r2SCAN gives orthorhombic Ba3Zn4Si4 in Immm (remark: metallic, and in good metals electrons carry most of the heat) a ratio of bulk modulus to shear modulus of 1.46, a speed of longitudinal sound waves of 4.58 km s⁻¹, a transverse sound velocity of 2.74 km s⁻¹, a mean sound velocity vm of 3.03 km s⁻¹, a Debye temperature TD of 314 K and a minimum lattice thermal conductivity of 0.68 W/m·K.